Computed values

Task: estimate the r²SCAN-D4//ωB97X-D3(BJ) result for the gas-phase dissociative electron attachment e⁻ + InMe(OMe)2 → In(OMe)2⁻ + CH3 (remark: not checked against measurements).
Answer: thermodynamic threshold (T = 0 K) -0.17 eV

Q: What does ωB97M-V//ωB97X-D3(BJ) give for the gas-phase dissociative ionization e⁻ + Zn(OEt) → Zn + OEt⁺ (rearranged) + 2 e⁻ (remark: not checked against measurements)?
A: The thermodynamic threshold (T = 0 K) is 7.34 eV.

Task: estimate the PBE0-D3(BJ)//ωB97X-D3(BJ) result for the gas-phase ion-pair formation e⁻ + GeMe3(OAc) → GeMe2(OAc)⁺ + CH3⁻ + e⁻ (remark: not checked against measurements).
Answer: thermodynamic threshold (T = 0 K) 9.11 eV

Q: What does r²SCAN-D4//ωB97X-D3(BJ) give for the gas-phase dissociative electron attachment e⁻ + SiF2(NH2) → SiF(NH2) + F⁻ (remark: not checked against measurements)?
A: The thermodynamic threshold (T = 0 K) is 1.50 eV.

Q: What does ωB97M-V//ωB97X-D3(BJ) give for the gas-phase dissociative electron attachment e⁻ + iPr-fmd → CH3CHNCHNCH(CH3)2⁻ + CH3 (parent molecule: the neutral radical of the N,N'-diisopropylformamidinato ligand) (remark: not checked against measurements)?
A: The thermodynamic threshold (T = 0 K) is 1.15 eV.

Q: What does B2GP-PLYP-D3(BJ)//ωB97X-D3(BJ) give for the gas-phase dissociative ionization e⁻ + Si(NEt2)(OMe)3 → Si(OMe)3 + NEt2⁺ (rearranged) + 2 e⁻ (remark: not checked against measurements)?
A: The thermodynamic threshold (T = 0 K) is 9.41 eV.

Q: What does r²SCAN-D4//ωB97X-D3(BJ) give for the gas-phase dissociative electron attachment e⁻ + GaMeCl2 → GaCl2⁻ + CH3 (remark: not checked against measurements)?
A: The thermodynamic threshold (T = 0 K) is 0.02 eV.

Task: estimate the ωB97M-V//ωB97X-D3(BJ) result for the gas-phase dissociative ionization e⁻ + BHMe → BMe + H⁺ + 2 e⁻ (remark: not checked against measurements).
Answer: thermodynamic threshold (T = 0 K) 16.50 eV